First-principles data

## PtCuGa2 [I-4m2]
HSE results
remark: without LO-TO splitting
top zone-centre optical mode: 202 1/cm